Simulation summary

Ag4AuSn (C2), -3.6% uniaxial strain along [001] / r2SCAN+SOC / volume per atom 18.1 Å³/atom